hybrid DFT (HSE06) gives a (110)-oriented Cu2HgSiS2Se2 surface (Fmm2) (11.1 Å thick film) a computed E_g (direct) of 0.936 eV. DFT (r2SCAN) gives YPt2Ge2 (P4/nmm) a mean atomic volume of 18.4 Å3/atom.